amorphous SnO2, reaction Sn-O + HBr → Sn-Br + H-O of one molecule with one Sn-O bond, at one 2.04 Å bond picked for a low transition state, with the attacked Sn bonded to 6 O, and the leaving O to 3 Sn at angles of 100° and 121° to the bond, in the product | r2SCAN+rVV10 (remark: a learned potential made the glass; other bonds change too; the molecule splits at another bond first; the attacked bond doesn't fully break) | partial charge of the attacked tin from Bader analysis: 2.45 e | QTAIM charge of the leaving O atom: -1.28 e | net atomic charge of the molecule's Br from Bader analysis: -0.45 e | Bader effective charge of the H atom that undergoes transfer: 0.66 e